HSE06+BSE run on orthorhombic SiSSe (space group Ima2), under biaxial strain of -1% in the (010) plane finished: binding energy of the lowest zero-momentum exciton = 1.051 eV, real part of the complex refractive index at 589 nm with excitonic effects = 2.245